Calculated properties

Crystal  Case  Functional  Remark  log₁₀ of the rate coefficient in cm³ molecule⁻¹ s⁻¹ at 100 °C in the high-pressure limit  log₁₀ of the rate coefficient in cm³ molecule⁻¹ s⁻¹ at 200 °C in the high-pressure limit  log₁₀ of the rate coefficient in cm³ molecule⁻¹ s⁻¹ at 300 °C in the high-pressure limit  log₁₀ of the rate coefficient in cm³ molecule⁻¹ s⁻¹ at 400 °C in the high-pressure limit
gas-phase silylation Ru(CH3)Cp(CO)2 + SiH4 → Ru(SiH3)(CH3)(CO)2 + CpH  -  transition-state theory with Eckart tunneling on PBE0-D3(BJ)//ωB97X-D3(BJ)  not checked against measurements; part of the path wasn't followed, so the barrier may be higher  -33.9  -29.4  -26.4  -24.3
the gas-phase ligand exchange NbF5 + AlH3 → NbHF4 + AlH2F  -  transition-state theory with Eckart tunneling on r2SCAN-D4//ωB97X-D3(BJ)  not checked against measurements; in ωB97M-V at 300 °C it's limited by collisions, so only an upper bound; overstated, as the saddle lies below the reactants  -9.4  -9.3  -9.3  -9.2
gas-phase reaction Al(CH3CH(CH3)O)(CH3)2 + Si(CH3)(OSiH3)3 → Al(CH3)3 + Si(OSiH3)3(OCH(CH3)2)  second reactant: a molecular model of a methyl; surface modeled: a low-k organosilicate  transition-state theory with Eckart tunneling on ωB97M-V//ωB97X-D3(BJ)  not checked against measurements; another of the model's groups binds in the highest saddle, which may lie too low  -25.7  -24.1  -23.0  -22.2
gas-phase reaction CH3CH2OH + SiH(NH2)3 → H2 + Si(NH2)3(OCH2CH3)  second reactant: a molecular model of a hydride on nitride; surface modeled: silicon nitride  transition-state theory with Eckart tunneling on ωB97M-V//ωB97X-D3(BJ)  not checked against measurements  -29.5  -26.6  -24.6  -23.2
gas-phase ligand-exchange reaction RhCl(CO)2 + Si2H6 → RhH(CO)2 + SiH3SiH2Cl  -  transition-state theory with Eckart tunneling on PBE0-D3(BJ)//ωB97X-D3(BJ)  not checked against measurements; one step's saddle wasn't found in DFT; overstated, as the saddle lies below the reactants; the pair may be trapped as a complex  -9.5  -9.6  -10.1  -10.7
gas-phase reaction WF6 + cyclo[OSiH2OSiH2OSiH2] → W(OSiH2OSiH2OSiH2F)F5  second reactant: a molecular model of a siloxane ring of three Si; surface modeled: silica  transition-state theory with Eckart tunneling on PBE0-D3(BJ)//ωB97X-D3(BJ)  not checked against measurements; part of the path wasn't followed, so the barrier may be higher  -25.8  -23.4  -21.8  -20.7
abstraction RhCl(CO)2(g) + CH3(g) → Rh(CO)2(g) + CH3Cl(g)  -  transition-state theory with Eckart tunneling on r2SCAN-D4//ωB97X-D3(BJ)  not checked against measurements; the pair may be trapped as a complex  -18.4  -16.9  -16.1  -15.7
the gas-phase silylation Ru(acac)2(CO)2 + Si2H6 → Ru(SiH3)(acac)(CO)2 + SiH3OC(CH3)(CHC(CH3)(O))  acac: acetylacetonate  transition-state theory with Eckart tunneling on r2SCAN-D4//ωB97X-D3(BJ)  not checked against measurements; part of the path wasn't followed, so the barrier may be higher; a far lower saddle may exist  -35.7  -31.4  -28.5  -26.5